According to DFT-PBEsol, tungsten as a solute on the (111) face of cubic metallic rhodium (Rh) (Fm-3m, cubic) (surface: vicinal (332) (unreconstructed), step: B (close-packed, triangular microfacet), terrace width: 12.3 Å, line density: 1 W/8.0 Å of step, site: substitutional W_Rh in the step edge) has a local magnetic moment on W of 0.0 μ_B.